PET-OMAD-S (machine-learned potential) run on Ba3Pb2Ge7 (C2/m) (remark: doubtful: the cell and its end members may not have kept one structure) finished: BaPb3–BaGe3 mixing energy (R-3m endmembers as reference) = 65.05 meV per atom